Calculated properties

formula  symmetry  functional  static dielectric constant  observed
scheelite-type HfSiO4  I41/a  r²SCAN  14.0  HfSiO4 (amorphous): static permittivity 15